Calculated properties

crystal	space group	system	functional	remark	magnetic moment per atom [Bohr magnetons per atom]	experiment
CsRb$_{2}$RhO$_{4}$	I$\bar{4}$m2	-	HSE	-	0.25	-
Co$_{6}$Pt$_{2}$SiGe$_{3}$	P3m1	-	r²SCAN	-	0.41	-
MnCrP$_{2}$	P6$_{3}$/mmc	lattice parameters set to MnWP$_{2}$ values	PBEsol+SOC	-	0.43	-
Mn$_{2}$Co$_{3}$Zn	P$\bar{3}$m1	-	r²SCAN	-	1.44	-
CrRhPtPd	P4mm	(100)-plane biaxial strain: +3%, cell clamped out of plane	GGA-PBEsol	-	0.00	-
RhNi4	I4/mmm	+1% biaxial strain in the (001) plane	rVV10	-	0.69	-
MnPt$_{9}$Au$_{2}$	P4/mmm	(100) plane strained biaxially by -0.75%	GGA-PBEsol	-	0.37	-
HfVSe$_{3}$Te	P3m1	-	rVV10	-	0.19	-
cubic CaVO$_{3}$	Pm$\bar{3}$m	lattice parameters set to SrVO$_{3}$ values	GGA-PBEsol	doubtful	0.06	-
ScCu$_{2}$O$_{4}$	I4$_{1}$/a	-	GGA-PBEsol	-	0.11	-
AlCoNi2C	P4/mmm	-	r²SCAN	-	0.26	-
Co$_{4}$Ni$_{2}$Pd$_{3}$	Immm	lattice parameters set to Ir$_{4}$Ni$_{2}$Pd$_{3}$ values	GGA-PBEsol	-	1.08	-
hcp cobalt metal	-	↑↓↑↓ spin order	AM05	-	0.00	Co (P63/mmc): saturation moment per atom = 1.72 μB (extrapolated to 0 K)
NdTe3	Cmcm	-	r2SCAN+SOC	-	0.75	-
Au7Co	Fm-3m	on the lattice of Ir7Co	GGA-PBEsol	-	0.14	-
Sc$_{3}$Cu$_{4}$	I4/mmm	(001)-plane biaxial strain: +1.6%, cell clamped out of plane	HSE	-	0.14	-
B2 cobalt monosilicide	-	magnetic moments reversed on every other (001) plane	GGA-PBEsol	-	0.00	-
MnZn$_{2}$WO$_{6}$	P1	all spins aligned parallel	HSE	-	0.50	-
LiMnAsO	Pmma	-	r2SCAN+rVV10	-	0.00	-
UIrGa$_{5}$	P4/mmm	-	DFT-LDA	-	0.00	-
chromium monosulfide	P6$_{3}$/mmc	-	r²SCAN	not the ground state	1.99	-
MnAl	Pm-3m	-	MN12-SX	-	1.65	-
Pb$_{2}$FeNbO$_{6}$	Fm$\bar{3}$m	+2.4% uniaxial deformation along [110], cell otherwise fixed	GGA-PBEsol	not the ground state	0.49	-
Mn$_{4}$Co$_{3}$Ni	Amm2	lattice parameters set to Ti$_{4}$Co$_{3}$Ni values	HSE	-	2.65	-